DFT results

Task: estimate the r²SCAN result for monoclinic AuHgNi10 [#12].
Answer: net magnetic moment 0.6 μB per atom

Q: What does rVV10 give for monoclinic CCl3F3Ge [#12]?
A: The theoretical smallest direct gap is 4.101 eV.

Task: estimate the PET-OMAD-S (machine-learned potential) result for BaZrN2 [P4/nmm] (+3% uniaxial strain along [001]).
Answer: volume 18 Å³ per atom

Task: estimate the BEEF-vdW result for Cu2In3Bi [Fmm2].
Answer: volume 22 Å³ per atom

Task: estimate the optPBE-vdW result for orthorhombic ordered LuSe0.25S0.75 [#65] (remark: doubtful: it includes the strain energy of another functional's geometry).
Answer: formation energy -1.9 eV per atom

Task: estimate the DD-r2SCANH result for 4H-SiC [P63mc] (+3.6% shear strain between [1-100] and [0001]).
Answer: theoretical band gap 3.2 eV
Experiment gives unstrained SiC (4H, P63mc) a band gap of 3.26 eV (300 K).

Task: estimate the r²SCAN result for monoclinic H6RuY [#12].
Answer: formation energy -0.2 eV per atom

Task: estimate the r²SCAN result for MgHfNi4 [F-43m] (-1.2% biaxial strain in the (001) plane).
Answer: volume 13 Å³ per atom

Q: What does r²SCAN give for Sr2NiSeO6 [I4/m] (on the lattice of Sr2NiTeO6)?
A: The net magnetic moment is 0.2 μB per atom.

Task: estimate the MACE-MPA-0 (machine-learned potential) result for tetragonal Al8Mo4U [#139].
Answer: formation energy -0.2 eV per atom

Q: What does GGA-PBEsol give for trigonal Ag2Ni [#164] (remark: without LO-TO splitting)?
A: The highest zone-center phonon frequency is 229 cm⁻¹.

Q: What does evGW0@r2SCAN give for rhombohedral silver(I) cyanide [#160] ((11-20) in-plane biaxial strain of +0.5%)?
A: The theoretical band gap is 6.2 eV.

Q: What does mBEEF give for tetragonal Ba3LaZn4 [#123] (remark: doubtful: it includes the strain energy of another functional's geometry)?
A: The formation energy is -0.2 eV per atom.

Q: What does SOGGA11 give for rhombohedral Co3CuTaTi [#160]?
A: The volume is 13 Å³ per atom.

Q: What does GGA-PBEsol give for tetragonal Pd4Pt2TiZr [#123]?
A: The formation energy is -0.8 eV per atom.

Q: What does HSE give for orthorhombic CoFe2MnNi [#42] (+1% strain applied along the [010] axis)?
A: The net magnetic moment is 2.4 μB per atom.